DFT results

Task: estimate the r²SCAN-L result for V4N3 (space group R-3m).
Answer: D(E) averaged from about 0.2 eV below to about 0.2 eV above E_F 0.739 states/eV per atom